Calculated properties

* Sr₈Pt₂Au (C2/m): r2SCAN compression modulus 23 GPa
* Er₂Fe₁₇C₃ (R3̄m): r2SCAN compression modulus 155 GPa
* Fe₂Pd₃Ag (P4/mmm): r2SCAN compression modulus 158 GPa
* Nd3CuGeSe7 (P63): r2SCAN+rVV10 compression modulus 62 GPa
* BaLu2CuO5 (Pnma): r2SCAN compression modulus 141 GPa
* Zr₃AlO (Cmcm): r2SCAN compression modulus 147 GPa
* BaSrPdAu (Amm2): r2SCAN compression modulus 38 GPa
* AgSb(SO4)2 (R-3): r2SCAN compression modulus 45 GPa
* YAg₂SbSe₄ (P2/m): r2SCAN compression modulus 62 GPa
* Y₄SnGe₂ (I4̄2d): r2SCAN compression modulus 68 GPa
* Tb₆RhBr₁₀ (P1̄): r2SCAN+rVV10 compression modulus 22 GPa
* B2 PdAl: r2SCAN compression modulus 172 GPa